Calculated properties

Formula  Symmetry  Case  Method  Cell parameter a [angstrom]  Mean dopant–neighbour distance over the 8 closest atoms [angstrom]  Relative change in mean atomic volume [%]
cubic FeMn  Pm$\bar{3}$m, #221  substitutional Zn impurity at the Mn site (Zn$_\text{Mn}$), 25% Zn  DFT (LDA)  2.758  2.388  1.807